With PBEsol, we obtain for the (11-20) surface plane of trigonal Hf1 P2 Sb2 Zr3 (P3m1) (7.6 Å thin film) a D(E) averaged from about 0.2 eV below to about 0.2 eV above EF of 0.571 states/eV per atom.